* ZrBr2, sheet: GLLB-SC calculated Eg^dir 1.170 eV
* TiTa₂NbSi₈ in Pmm2: MACE-MPA-0 (machine-learned potential) Hill-averaged shear modulus GH 99.36 GPa, Young's modulus E in the Hill approximation 248.6 GPa, Poisson's ratio (Voigt–Reuss–Hill average) 0.251, polycrystalline P-wave velocity 6.585 km/s, S-wave velocity of the polycrystalline material 3.797 km/s, Debye temperature ΘD from the average sound velocity 513.5 K
* Sn₅Si₇ in Cm, cell parameters taken from Ge₅Si₇: PBE D(E) averaged from about 0.4 eV below to about 0.4 eV above EF 0.073 states/eV per atom
* InGaP₂ in P3m1: PBEsol a-axis lattice constant 3.986 Å, c lattice constant 6.594 Å, ρ 4.511 g/cm³, nearest-neighbor distance averaged over all atoms 2.405 Å, d_min(P–first shell) 2.357 Å, distance from P to its farthest first-shell neighbor 2.545 Å